Calculated properties

| crystal | space group | system | theory | nearest-neighbor distance averaged over all atoms [Å] | mean Cl-site bond distance (CN = 20) [Å] |
|---|---|---|---|---|---|
| Bi3O4Cl | P4/mmm, no. 123 | fixed Bi3O4Br cell | DFT (r2SCAN) | 2.436 | 3.679 |